Computed values

[r²SCAN-D4//ωB97X-D3(BJ)] the gas-phase protolysis TaF5 + PH3 → Ta(PH2)F4 + HF (remark: the same calculation in ωB97M-V missed its lab check on transition metals' reaction enthalpies): reaction enthalpy at 298 K = 134.2 kJ/mol
[ωB97M-V//ωB97X-D3(BJ)] gaseous Mo(CH3O)Br3 (remark: the singlet is spin-contaminated, so the true gap may be twice this): energy of the singlet relative to the triplet = 34.2 kJ/mol
[DD-r²SCAN] rutile (TiO₂), Os incorporated on the Ti sublattice (Os_Ti), total magnetization (μB): 2 for q = 0, 1 for q = -1 (remark: depends on the cell's size; the host also self-traps holes; such values missed their lab check): emission width at 0 K (hole capture at charge -1) = 0.43 eV
[r²SCAN+rVV10 on rev-vdW-DF2 geometries] bare Cu(110), ordered monolayer of the thiol C10H5F17S (R-SH → RS* + ½ H2, R = 1H,1H,2H,2H-perfluorodecyl), 3.19 molecules per nm², 2 per cell (remark: not checked against measurements): work function of the uncoated surface = 4.56 eV
[DD-PBE0 on HSE06 geometries] wurtzite GaN (P6₃mc, #186), defect pair of Mn incorporated on the Ga sublattice and Al incorporated on the Ga sublattice (Mn_Ga–Al_Ga), charge +1, spin 3/2, about C1 symmetry, nucleus: Ga with 4 N at 1.93 to 1.95 Å, 3.24 Å from the atom with the most spin (remark: the isotropic part lacks core polarization): isotropic ⁶⁹Ga hyperfine coupling a = 23.1 MHz, axial ⁶⁹Ga hyperfine coupling b (A∥ = a + 2b) = 1.92 MHz
[r²SCAN+rVV10] OSG (SiCOH) with one methyl group per Si atom (modeled as Si₂₂C₂₂O₃₃H₆₆), reaction Si-CH3 + HBr → Si-Br + CH4 of one molecule with one Si-CH3 bond, at one 1.85 Å bond picked for a low product, with the attacked Si bonded to 2 O and 2 C, and the leaving C to 3 H and 1 Si at angles of 111°, 111° and 112° to the bond, with the molecule beside it, before it reacts (remark: the glass is a bond-switching model): distance from the attacked Si to the leaving C = 1.85 Å, distance from the attacked Si to the molecule's Br = 4.23 Å, distance from the molecule's Br to the transferred H = 1.43 Å, distance from the leaving C to the transferred H = 4.17 Å
[r2SCAN] amorphous In-Ga-Zn oxide (In:Ga:Zn = 4:1:1), 11 non-hydroxyl O atoms (those within 4 Å of the defect) at interstitial H (charge -1; as a hydroxyl; nearest metals Ga at 2.4 Å, In at 2.7 Å, In at 2.7 Å, In at 2.9 Å and In at 3.1 Å) (remark: not checked against measurements; a learned potential made the glass; metals trap two of the electrons, and in HSE06 such forms are almost never as stable as charge +1; includes a lasting rearrangement of the glass; without the cell's charged background, about 0.2 eV higher per unit of positive charge): mean initial-state O 1s binding-energy shift (relative to the same atoms without the defect) = 0.06 eV
[PBEsol ΔSCF on r²SCAN geometries] zinc-blende ZnSe (F-43m), interstitial Se, charge 0, atom: Zn with 4 Se at 2.42 to 2.49 Å, 2.5 Å from the defect (remark: such values missed their lab check, which had only other elements): core-level Zn 2p binding-energy shift (relative to the perfect crystal) = -0.11 eV